Simulation summary

crystal; space group; case; theory; remark; result
Ru5Mo2; R-3m; (0001) surface, 15.5 Å film; r²SCAN+D3(BJ)-ATM+SOC; doubtful: it includes the strain energy of another functional's geometry; specific surface energy 2.2 J/m^2
ordered Ge0.375Sn0.375Si0.25; Cm; -; HSE12; -; calculated E_gap 0.8 eV
Ni5Ba6O15; R32; -; HSE; -; "calculated maximum gap around the Fermi energy 2.420 eV; calculated HOMO-LUMO energy gap ΔEHL 2.420 eV; highest spin moment of any atom 1.700 μ_B"
HfAgZn; P-6m2; (11-20) surface, 4.5 Å film; r²SCAN; -; specific surface energy 1.4 J/m^2
ScCu5Ga7; Cm; Al substituting for Ga (next to 4 Cu, 9 Ga and 1 Sc), 1 in 14; PET-MAD-S 1.6 (machine-learned potential); -; energy of substitution -0.1 eV
3C-GaP; -; Ga-site Co (CoGa), 1 in 27; GGA-PBEsol; doubtful; "net spin magnetic moment per cell 0.250 μ_B; highest spin moment of any atom 0.149 μ_B"
TiHfGe; P4/nmm; neutral Ge vacancy defect (VGe), 24-atom cell, from the pure elements; r²SCAN; -; defect formation energy 4.3 eV
Sc3PdGa2; P4/mmm; -; GGA-PBEsol; -; bulk modulus K 97 GPa